Computed values

rev-vdW-DF2 run on Al(CH₃)₃ adsorbate on the Al-terminated (100) surface of RuAl precovered with 3.1 C₅H₅ per nm², slab cell with a surface area of 1.61 nm² finished: d(Al–C) in the adsorbate = 1.98 Å